Σ3 (111)[1-10] symmetric tilt grain boundary in bcc W, pulled along its normal at 0 K with the lateral lattice held, 30-site bicrystal 4.5 Å across at its narrowest with boundaries 14 Å apart, 450 eV cutoff, strain counted from the clean bicrystal's length; r2SCAN; distance between the W-W neighbours that the load stretches most (at 0% strain): 2.90 Å; largest inscribed sphere radius at 0% strain, with atoms treated as points: 2.2 Å